Compound & Symmetry & System & Method & Remark & Mean clamped-ion dielectric constant & Zero-frequency electronic refractive index (directional average) \\
\hline
Ba3In2O6 & I4/mmm & +2% biaxial strain in the (110) plane & r2SCAN+D3(BJ)-ATM & - & 4.231 & 2.057 \\
rhombohedral RbCa$_{2}$O$_{6}$At & R-3, #148 & - & EV93 & - & 3.350 & 1.830 \\
triclinic Na$_{2}$CdSnSe$_{3}$S & P1, #1 & - & r2SCAN+D3(BJ) & - & 4.656 & 2.158 \\
orthorhombic CdPb$_{2}$S$_{3}$ & Immm, #71 & -1.6% (001) biaxial strain & DFT-PBEsol & doubtful & 14.77 & 3.843 \\
monoclinic SrCaMgTeO$_{6}$ & Cm, #8 & - & DFT-r2SCAN & - & 3.459 & 1.860 \\
monoclinic Mo$_{3}$WO$_{12}$ & Pm, #6 & - & DFT-PBEsol & doubtful & 6.036 & 2.457 \\
CaZn3Te4 & P-4m2 & - & DFT-PBEsol & doubtful & 7.756 & 2.785 \\
orthorhombic Hf$_{3}$TiO$_{8}$ & Immm, #71 & keeping the Hf$_{3}$SiO$_{8}$ lattice & DFT-PBEsol & - & 5.475 & 2.340 \\
tetragonal Li$_{3}$GaI$_{4}$ & I4/mmm, #139 & - & DFT-r2SCAN & - & 5.147 & 2.269 \\
Sr2Ta2O7 & Cmcm & +3.38% shear strain between [100] and [001] & DFT-PBEsol & - & 4.522 & 2.127 \\
monoclinic InGaAlAs$_{3}$ & Cc, #9 & - & DFT-PBEsol & doubtful & 12.69 & 3.562 \\
SrCa3Te2S2 & Cmmm & - & AK13 & - & 4.619 & 2.149 \\